First-principles data

Mg2ZnCrN4 (I-42m), n-type carriers by r2SCAN+SOC (remark: The undoped crystal's own electrons and holes change the coefficient by 10 μV/K or more up to 10¹⁸ per cm³ at 900 K, and the second set's often at heavier doping and lower temperature too. Those values hang on the gap, and on giving electrons and holes the same relaxation time. r2SCAN usually makes a gap too narrow. HSE06 gives these bands a gap of 1.91 eV) -> Seebeck coefficient at 900 K and a carrier concentration of 1e+18 cm⁻³ -468 μV K⁻¹, Seebeck coefficient at 900 K and a carrier concentration of 1e+19 cm⁻³ -473 μV K⁻¹, Seebeck coefficient at 900 K and a carrier concentration of 1e+20 cm⁻³ -283 μV K⁻¹, Seebeck coefficient at 900 K and a carrier concentration of 1e+21 cm⁻³ -113 μV K⁻¹
α-GaPO4 (P3121), holes by r2SCAN+SOC (remark: The holes are so heavy that they may hop rather than move in bands, which the calculation assumes) -> Seebeck coefficient at 900 K and a carrier concentration of 1e+18 cm⁻³ 895 μV K⁻¹, Seebeck coefficient at 900 K and a carrier concentration of 1e+19 cm⁻³ 697 μV K⁻¹, Seebeck coefficient at 900 K and a carrier concentration of 1e+20 cm⁻³ 498 μV K⁻¹, Seebeck coefficient at 900 K and a carrier concentration of 1e+21 cm⁻³ 300 μV K⁻¹
Cu2HgSiSe3S (Cm), hole carriers by r2SCAN+SOC (remark: The undoped crystal's own electrons and holes change the coefficient by 10 μV/K or more up to 10¹⁹ per cm³ at 600 K and up to 10²⁰ at 900 K, and the second set's often at heavier doping and lower temperature too. Those values, of which some even have their sign reversed, hang on the gap, and on giving electrons and holes the same relaxation time. r2SCAN usually makes a gap too narrow. HSE06 gives these bands a gap of 1.05 eV) -> Seebeck coefficient at 900 K and a carrier concentration of 1e+18 cm⁻³ -134 μV K⁻¹, Seebeck coefficient at 900 K and a carrier concentration of 1e+19 cm⁻³ 67 μV K⁻¹, Seebeck coefficient at 900 K and a carrier concentration of 1e+20 cm⁻³ 353 μV K⁻¹, Seebeck coefficient at 900 K and a carrier concentration of 1e+21 cm⁻³ 191 μV K⁻¹
PbZrO3 (PZO) (R-3c), n-type carriers by r2SCAN+SOC -> Seebeck coefficient at 900 K and a carrier concentration of 1e+18 cm⁻³ -681 μV K⁻¹, Seebeck coefficient at 900 K and a carrier concentration of 1e+19 cm⁻³ -483 μV K⁻¹, Seebeck coefficient at 900 K and a carrier concentration of 1e+20 cm⁻³ -291 μV K⁻¹, Seebeck coefficient at 900 K and a carrier concentration of 1e+21 cm⁻³ -131 μV K⁻¹
MgAl4O7 (C2/c), n-type carriers by HSE06+SOC -> Seebeck coefficient at 900 K and a carrier concentration of 1e+18 cm⁻³ -521 μV K⁻¹, Seebeck coefficient at 900 K and a carrier concentration of 1e+19 cm⁻³ -325 μV K⁻¹, Seebeck coefficient at 900 K and a carrier concentration of 1e+20 cm⁻³ -145 μV K⁻¹
Bi3Mg2Sb3O14 (R-3m), hole carriers by HSE06+SOC -> Seebeck coefficient at 900 K and a carrier concentration of 1e+18 cm⁻³ 802 μV K⁻¹, Seebeck coefficient at 900 K and a carrier concentration of 1e+19 cm⁻³ 603 μV K⁻¹, Seebeck coefficient at 900 K and a carrier concentration of 1e+20 cm⁻³ 405 μV K⁻¹, Seebeck coefficient at 900 K and a carrier concentration of 1e+21 cm⁻³ 204 μV K⁻¹
Zr2O(AsO4)2 (C2/m), holes by r2SCAN+SOC -> Seebeck coefficient at 900 K and a carrier concentration of 1e+18 cm⁻³ 816 μV K⁻¹, Seebeck coefficient at 900 K and a carrier concentration of 1e+19 cm⁻³ 617 μV K⁻¹, Seebeck coefficient at 900 K and a carrier concentration of 1e+20 cm⁻³ 419 μV K⁻¹, Seebeck coefficient at 900 K and a carrier concentration of 1e+21 cm⁻³ 222 μV K⁻¹
CuInSeS (I2_12_12_1), n-type carriers by r2SCAN+SOC (remark: The undoped crystal's own electrons and holes change the coefficient by 10 μV/K or more up to 10¹⁸ per cm³ at 600 K and up to 10¹⁹ at 900 K, and the second set's often at heavier doping and lower temperature too. Those values hang on the gap, and on giving electrons and holes the same relaxation time. r2SCAN usually makes a gap too narrow. HSE06 gives these bands a gap of 0.97 eV) -> Seebeck coefficient at 900 K and a carrier concentration of 1e+18 cm⁻³ -99 μV K⁻¹, Seebeck coefficient at 900 K and a carrier concentration of 1e+19 cm⁻³ -117 μV K⁻¹
antiperovskite Ca3BiN (Pm-3m), n-type carriers by r2SCAN+SOC (remark: The undoped crystal's own electrons and holes change the coefficient by 10 μV/K or more up to 10¹⁸ per cm³ at 600 K and up to 10¹⁹ at 900 K, and the second set's often at heavier doping and lower temperature too. Those values, of which some even have their sign reversed, hang on the gap, and on giving electrons and holes the same relaxation time. r2SCAN usually makes a gap too narrow. HSE06 gives these bands a gap of 0.63 eV) -> Seebeck coefficient at 900 K and a carrier concentration of 1e+18 cm⁻³ 6 μV K⁻¹, Seebeck coefficient at 900 K and a carrier concentration of 1e+19 cm⁻³ -277 μV K⁻¹, Seebeck coefficient at 900 K and a carrier concentration of 1e+20 cm⁻³ -188 μV K⁻¹, Seebeck coefficient at 900 K and a carrier concentration of 1e+21 cm⁻³ -68 μV K⁻¹
triclinic silver dimolybdate, hole carriers by HSE06+SOC -> Seebeck coefficient at 900 K and a carrier concentration of 1e+18 cm⁻³ 804 μV K⁻¹, Seebeck coefficient at 900 K and a carrier concentration of 1e+19 cm⁻³ 605 μV K⁻¹, Seebeck coefficient at 900 K and a carrier concentration of 1e+20 cm⁻³ 407 μV K⁻¹, Seebeck coefficient at 900 K and a carrier concentration of 1e+21 cm⁻³ 214 μV K⁻¹
BaSb3 (C2/m), hole carriers by r2SCAN+SOC (remark: The undoped crystal's own electrons and holes change the coefficient by 10 μV/K or more up to 10²⁰ per cm³ at 300 K, up to 10²⁰ at 600 K and up to 10²¹ at 900 K, and the second set's often at heavier doping and lower temperature too. Those values, of which some even have their sign reversed, hang on the overlap, and on giving electrons and holes the same relaxation time. r2SCAN can close a real gap. HSE06 gives these bands no gap) -> Seebeck coefficient at 900 K and a carrier concentration of 1e+18 cm⁻³ -12 μV K⁻¹, Seebeck coefficient at 900 K and a carrier concentration of 1e+19 cm⁻³ -11 μV K⁻¹, Seebeck coefficient at 900 K and a carrier concentration of 1e+20 cm⁻³ -7 μV K⁻¹, Seebeck coefficient at 900 K and a carrier concentration of 1e+21 cm⁻³ 9 μV K⁻¹
Li8SiO6 (octalithium silicate) (P6_3cm), hole carriers by r2SCAN+SOC (remark: The holes are so heavy that they may hop rather than move in bands, which the calculation assumes) -> Seebeck coefficient at 900 K and a carrier concentration of 1e+18 cm⁻³ 890 μV K⁻¹, Seebeck coefficient at 900 K and a carrier concentration of 1e+19 cm⁻³ 692 μV K⁻¹, Seebeck coefficient at 900 K and a carrier concentration of 1e+20 cm⁻³ 493 μV K⁻¹, Seebeck coefficient at 900 K and a carrier concentration of 1e+21 cm⁻³ 294 μV K⁻¹
AgMg2GaSe4 (I-42m), hole carriers by r2SCAN+SOC -> Seebeck coefficient at 900 K and a carrier concentration of 1e+18 cm⁻³ 807 μV K⁻¹, Seebeck coefficient at 900 K and a carrier concentration of 1e+19 cm⁻³ 609 μV K⁻¹, Seebeck coefficient at 900 K and a carrier concentration of 1e+20 cm⁻³ 411 μV K⁻¹, Seebeck coefficient at 900 K and a carrier concentration of 1e+21 cm⁻³ 217 μV K⁻¹
LiSrBS3 (Pnma), n-type carriers by HSE06+SOC -> Seebeck coefficient at 900 K and a carrier concentration of 1e+18 cm⁻³ -680 μV K⁻¹, Seebeck coefficient at 900 K and a carrier concentration of 1e+19 cm⁻³ -483 μV K⁻¹, Seebeck coefficient at 900 K and a carrier concentration of 1e+20 cm⁻³ -289 μV K⁻¹, Seebeck coefficient at 900 K and a carrier concentration of 1e+21 cm⁻³ -122 μV K⁻¹
Rb2HgSnTe4 (I-42m), hole carriers by HSE06+SOC -> Seebeck coefficient at 900 K and a carrier concentration of 1e+18 cm⁻³ 620 μV K⁻¹, Seebeck coefficient at 900 K and a carrier concentration of 1e+19 cm⁻³ 491 μV K⁻¹, Seebeck coefficient at 900 K and a carrier concentration of 1e+20 cm⁻³ 296 μV K⁻¹, Seebeck coefficient at 900 K and a carrier concentration of 1e+21 cm⁻³ 116 μV K⁻¹
pseudowollastonite-type barium germanate, n-type carriers by r2SCAN+SOC -> Seebeck coefficient at 900 K and a carrier concentration of 1e+18 cm⁻³ -538 μV K⁻¹, Seebeck coefficient at 900 K and a carrier concentration of 1e+19 cm⁻³ -341 μV K⁻¹, Seebeck coefficient at 900 K and a carrier concentration of 1e+20 cm⁻³ -158 μV K⁻¹
Be2Si2As3P (C2), electrons by HSE06+SOC -> Seebeck coefficient at 900 K and a carrier concentration of 1e+18 cm⁻³ -626 μV K⁻¹, Seebeck coefficient at 900 K and a carrier concentration of 1e+19 cm⁻³ -430 μV K⁻¹, Seebeck coefficient at 900 K and a carrier concentration of 1e+20 cm⁻³ -243 μV K⁻¹, Seebeck coefficient at 900 K and a carrier concentration of 1e+21 cm⁻³ -102 μV K⁻¹
Sr3Al3Ge2SbO14 (P321), n-type carriers by HSE06+SOC -> Seebeck coefficient at 900 K and a carrier concentration of 1e+18 cm⁻³ -529 μV K⁻¹, Seebeck coefficient at 900 K and a carrier concentration of 1e+19 cm⁻³ -333 μV K⁻¹, Seebeck coefficient at 900 K and a carrier concentration of 1e+20 cm⁻³ -152 μV K⁻¹
CaPdTeO6 (P-31c), n-type carriers by r2SCAN+SOC (remark: The electrons are so heavy that they may hop rather than move in bands, which the calculation assumes) -> Seebeck coefficient at 900 K and a carrier concentration of 1e+18 cm⁻³ -846 μV K⁻¹, Seebeck coefficient at 900 K and a carrier concentration of 1e+19 cm⁻³ -648 μV K⁻¹, Seebeck coefficient at 900 K and a carrier concentration of 1e+20 cm⁻³ -449 μV K⁻¹, Seebeck coefficient at 900 K and a carrier concentration of 1e+21 cm⁻³ -248 μV K⁻¹
BaCd2Ge2 (I4/mmm), n-type carriers by r2SCAN+SOC (remark: The undoped crystal's own electrons and holes change the coefficient by 10 μV/K or more up to 10²¹ per cm³ at 300 K, up to 10²¹ at 600 K and up to 10²¹ at 900 K, and the second set's often at heavier doping and lower temperature too. Those values, of which some even have their sign reversed, hang on the overlap, and on giving electrons and holes the same relaxation time. r2SCAN can close a real gap) -> Seebeck coefficient at 900 K and a carrier concentration of 1e+18 cm⁻³ -8 μV K⁻¹, Seebeck coefficient at 900 K and a carrier concentration of 1e+19 cm⁻³ -8 μV K⁻¹, Seebeck coefficient at 900 K and a carrier concentration of 1e+20 cm⁻³ -10 μV K⁻¹, Seebeck coefficient at 900 K and a carrier concentration of 1e+21 cm⁻³ -29 μV K⁻¹
ZnScF5 (C2/c), n-type carriers by HSE06+SOC -> Seebeck coefficient at 900 K and a carrier concentration of 1e+18 cm⁻³ -593 μV K⁻¹, Seebeck coefficient at 900 K and a carrier concentration of 1e+19 cm⁻³ -396 μV K⁻¹, Seebeck coefficient at 900 K and a carrier concentration of 1e+20 cm⁻³ -206 μV K⁻¹, Seebeck coefficient at 900 K and a carrier concentration of 1e+21 cm⁻³ -56 μV K⁻¹
YB2C2 (P4/mbm), holes by r2SCAN+SOC (remark: The undoped crystal's own electrons and holes change the coefficient by 10 μV/K or more up to 10²¹ per cm³ at 300 K, up to 10²¹ at 600 K and up to 10²¹ at 900 K, and the second set's often at heavier doping and lower temperature too. Those values, of which some even have their sign reversed, hang on the overlap, and on giving electrons and holes the same relaxation time. r2SCAN can close a real gap. HSE06 gives these bands no gap) -> Seebeck coefficient at 900 K and a carrier concentration of 1e+18 cm⁻³ -13 μV K⁻¹, Seebeck coefficient at 900 K and a carrier concentration of 1e+19 cm⁻³ -13 μV K⁻¹, Seebeck coefficient at 900 K and a carrier concentration of 1e+20 cm⁻³ -14 μV K⁻¹, Seebeck coefficient at 900 K and a carrier concentration of 1e+21 cm⁻³ -15 μV K⁻¹
Be3N2 (Ia-3), holes by r2SCAN+SOC -> Seebeck coefficient at 900 K and a carrier concentration of 1e+18 cm⁻³ 781 μV K⁻¹, Seebeck coefficient at 900 K and a carrier concentration of 1e+19 cm⁻³ 583 μV K⁻¹, Seebeck coefficient at 900 K and a carrier concentration of 1e+20 cm⁻³ 385 μV K⁻¹, Seebeck coefficient at 900 K and a carrier concentration of 1e+21 cm⁻³ 192 μV K⁻¹
Bi2WO6 (bismuth tungstate) (P4_2/mnm), hole carriers by r2SCAN+SOC -> Seebeck coefficient at 900 K and a carrier concentration of 1e+18 cm⁻³ 714 μV K⁻¹, Seebeck coefficient at 900 K and a carrier concentration of 1e+19 cm⁻³ 518 μV K⁻¹, Seebeck coefficient at 900 K and a carrier concentration of 1e+20 cm⁻³ 328 μV K⁻¹, Seebeck coefficient at 900 K and a carrier concentration of 1e+21 cm⁻³ 172 μV K⁻¹